Calculated properties

When TaSi2CGe2 in P3m1 is calculated with DFT (r2SCAN), the near-Fermi-level density of states (DOS, window half-width ≈ 0.2 eV) is 0.306 states/eV per atom.
When fluorite-type CoSi2 in Fm-3m (at 5 GPa) is calculated with DFT-PBE, the near-Fermi-level density of states (DOS, window half-width ≈ 0.2 eV) is 0.342 states/eV per atom and the mean magnitude of the group velocity on the Fermi surface is 7.452 10⁵ m/s.
We ran DFT-PBE on MnNbP2 in P-3m1 and found that its near-Fermi-level density of states (DOS, window half-width ≈ 0.2 eV) is 0.576 states/eV per atom, its mean magnitude of the group velocity on the Fermi surface is 3.077 10⁵ m/s, its degree of spin polarisation around EF is -13.04 % and its largest atomic spin magnetic moment is 2.092 μ_B.
When WRu2Co in P4/mmm is calculated with WC, the near-Fermi-level density of states (DOS, window half-width ≈ 0.2 eV) is 0.825 states/eV per atom and the mean magnitude of the group velocity on the Fermi surface is 4.110 10⁵ m/s.
We ran DFT-PBEsol on CdHgCu2S4 in P3m1 and found that its near-Fermi-level density of states (DOS, window half-width ≈ 0.2 eV) is 0.524 states/eV per atom.
We ran DFT (LDA) on Zr2Ni in I4/mcm (+2.4% biaxial strain parallel to (001), zero out-of-plane strain) and found that its near-Fermi-level density of states (DOS, window half-width ≈ 0.2 eV) is 1.067 states/eV per atom, its energy relative to the unstrained structure is 19.11 meV per atom and its ⟨σ∥⟩ (tension positive) is 7.005 GPa.
We ran DFT-PBEsol on Cd3SnTe4 in R3m (at the lattice parameters of SnGe3Te4) and found that its near-Fermi-level density of states (DOS, window half-width ≈ 0.2 eV) is 0.209 states/eV per atom.
We ran DFT-PBE on Rb4Sb3Br3 in Cm (at the lattice parameters of K4Sb3Br3) and found that its near-Fermi-level density of states (DOS, window half-width ≈ 0.2 eV) is 0.447 states/eV per atom.
When RhCoPd2 in C2/m is calculated with DFT (r2SCAN), the near-Fermi-level density of states (DOS, window half-width ≈ 0.2 eV) is 0.945 states/eV per atom, the mean magnitude of the group velocity on the Fermi surface is 3.579 10⁵ m/s, the degree of spin polarisation around EF is -60.83 % and the largest atomic spin magnetic moment is 2.268 μ_B.
When WMoN in R3m is calculated with DFT (r2SCAN), the near-Fermi-level density of states (DOS, window half-width ≈ 0.2 eV) is 0.522 states/eV per atom and the mean magnitude of the group velocity on the Fermi surface is 4.008 10⁵ m/s.
We ran LAK on LiCuPbN2 in P-4m2 (remark: doubtful) and found that its near-Fermi-level density of states (DOS, window half-width ≈ 0.2 eV) is 0.113 states/eV per atom.
We ran DFT (LDA) on HgSnSe3 in P3m1 (+3.6% uniaxial strain along [11-20]) and found that its near-Fermi-level density of states (DOS, window half-width ≈ 0.2 eV) is 0.564 states/eV per atom, its energy relative to the unstrained structure is 5.261 meV per atom and its uniaxial stress σ (positive in tension) is 1.901 GPa.